DFT results

At the HISS level, F occupying the oxygen site in amorphous 1:4:1 In-Ga-Zn oxide (O position with first-shell Ga at 1.87, 2.10 Å and In at 2.18 Å in the undefected host, E_F at the CB minimum, (1/2)F2 and (1/2)O2 as energy references) (remark: a learned potential made the glass; not checked against measurements; one site in one model) shows a defect formation energy, q = +1 of -1.19 eV and a defect formation energy, q = -1 of 0.19 eV.

According to optB88-vdW//rev-vdW-DF2, atomic H adsorbed on Si-terminated tetragonal MoSi2(112) precovered with 12.1 O per nm² (1.24 nm² cell) (remark: the same calculation in rev-vdW-DF2 missed its lab check on clean surfaces; the surface itself rearranges; the layer has a lower arrangement that the search missed; may include a further rebuilding of the surface) has a formation energy referenced to gas-phase H2 of -0.23 eV and a ΔE_ads relative to the clean surface (positive = weaker adsorption) of 0.30 eV.

According to rev-vdW-DF2, Ta((CH3)3CN)(N(CH3)2)3(NH3) adsorbed on N-terminated ε-TaN(10-11) (remark: this method missed its lab check) has a reaction energy to form it from solid tantalum and gaseous CH4, NH3 and H2 of 3.67 eV.

At the RPBE//rev-vdW-DF2 level, WO2(CH3)Cl adsorbed on W(110) (remark: the same calculation in rev-vdW-DF2 missed its lab check; some starts fell apart, so it may be short-lived) shows a ΔE_f (vs. W(s), CH4(g), HCl(g), H2O(g), H2(g)) of -2.02 eV.

According to optB88-vdW//rev-vdW-DF2, EtCp adsorbed on Co(0001) (remark: the same calculation in rev-vdW-DF2 missed its lab check) has a formation energy referenced to gas-phase CH4 and H2 of 5.38 eV.

According to HSE06, vacant O site near the junction of Al2O3 with the (001) surface of Ge (3.4 Å into the amorphous Al2O3 from interface 2, the lower (001) face of Ge against Al2O3, at a site bonded to 3 Al, Fermi level at the VBM of Ge, against O2 molecules) (remark: one site in one model; includes a wider rearrangement of the stack; not converged with the cell's size; not checked against measurements) has a formation energy (q = +1) of 5.58 eV.

At the r²SCAN level, interstitial H near the a-HfO2/a-SiO2 interface (2.3 Å from interface 2 in a-SiO2, bonded to 1 O for q = +1 and to 1 Si for q = -1, E_F at the VBM of a-HfO2, relative to H2 molecules) (remark: one site in one model; its depth differs with its charge; not checked against measurements) shows a formation energy (q = +1) of -2.64 eV.

At the rev-vdW-DF2 level, adsorbed Mo(NH)(CO)4 on β-phase Mo2N(001) with a mixed Mo–N termination (remark: this method missed its lab check; some starts fell apart, so it may be short-lived) shows a ΔE_f (vs. Mo(s), CH4(g), H2O(g), NH3(g), H2(g)) of 4.10 eV.

According to HSE06, interstitial O2 in amorphous Ga-Zn-O (Ga:Zn = 1:5) (adjacent to a void, where the 0 charge state is a spin-triplet O2 molecule with one O coordinated to no cation and the other to Zn at 2.38 Å, Fermi energy at the conduction band edge, with respect to gaseous O2) (remark: a learned potential made the glass; not checked against measurements, and a related check on crystals missed; without dispersion; one site in one model) has a defect formation energy, q = 0 of 0.58 eV and a defect formation energy, q = -1 of -0.66 eV.

At the r²SCAN level, a peroxo species hosting self-trapped holes (charge state +2) in amorphous In-Ga-Zn-O (cation composition 3:1:1) (on atoms within a few Å of an O site at the top of the valence band, originally bonded to Zn at 1.93 Å, In at 2.15 Å, In at 2.22 Å, In at 2.26 Å, Fermi level at the conduction band minimum, against the perfect film) (remark: a learned potential made the glass; not checked against measurements, and a related check on crystals missed; one site in one model; the holes would rather be in the valence band) shows a defect formation energy, q = +2 of 2.53 eV.

According to optB88-vdW//rev-vdW-DF2, CCCHCCC on Mo(321) (remark: the same calculation in rev-vdW-DF2 missed its lab check) has a formation energy referenced to gas-phase CH4 and H2 of 6.05 eV.

According to r²SCAN, interstitial O2 in amorphous In-Zn-O (In:Zn = 1:2) (averaged over sites bordering voids, Fermi level at the bottom of the conduction band, O2 gas as reference) (remark: a learned potential made the glass; not checked against measurements, and a related check on crystals missed; without dispersion) has a defect formation energy, q = 0 of 0.81 eV, a defect formation energy, q = -1 of 0.37 eV and a defect formation energy, q = -2 of 0.22 eV.

At the HISS level, O-site N in amorphous In-Zn mixed oxide ([In]:[Zn] = 1:5) (O site, host d(O–Zn) = 1.94, 1.94, 2.03, 2.14 Å, E_F = E_CBM, μ = ½E(N2) and ½E(O2)) (remark: a learned potential made the glass; not checked against measurements, and a related check on crystals missed; a single hole may be bound too weakly; one site in one model) shows a defect formation energy, q = 0 of 5.30 eV.

According to RPBE//rev-vdW-DF2, the CCHCHCHCH ring adsorbed on Ir(211) (remark: the same calculation in rev-vdW-DF2 missed its lab check) has a formation energy referenced to gas-phase CH4 and H2 of 6.07 eV.

At the rev-vdW-DF2 level, SiHN(CH3)2 adsorbed on Ni-terminated δ-Ni2Si(100) (axes b < a < c) (remark: this method missed its lab check) shows a formation energy (gas-phase reference states: CH4, NH3, SiH4, H2) of -0.30 eV.

According to HSE06, near-interfacial oxygen vacancy in the Al2O3/Al0.25Ga0.75N(0001) system (a-Al2O3/Al0.25Ga0.75N(0001) Ga-face, interface 1, 3.6 Å into the a-Al2O3, site bonded to 3 Al, E_F = E_VBM(Al0.25Ga0.75N), O2 molecule reference) (remark: one site in one model; includes a wider rearrangement of the stack; not converged with the cell's size; not checked against measurements) has a formation energy (q = +1) of 3.25 eV.